Computed values

compound	system	functional	remark	result
amorphous SiO2 with 4.1 OH/nm²	reaction Mo(CO)6 → Mo(CO)5* + CO at a full inhibitor layer of trimethoxy(phenyl)silane (bound by SiPh(OMe)3 + H* → SiC8H11O2* + CH4O; 2.1 per nm²), less one molecule per cell,, 1.45 nm² supercell	r2SCAN+rVV10	one patch of a glass that a learned potential made; the reference layer relaxed to a lower form; the slab has a lower form	TS bond length of the reacting Mo–O pair 2.70 angstrom; TS bond length of the reacting Mo–C pair 2.76 angstrom
NHNH(ads) on Ru(0001)	-	detailed balance with unit sticking on rev-vdW-DF2	this method missed its lab check on binding energies	lg(k_des/s⁻¹) at T = 200 °C -9.6; lg(k_des/s⁻¹) at T = 300 °C -4.9; lg(k_des/s⁻¹) at T = 400 °C -1.7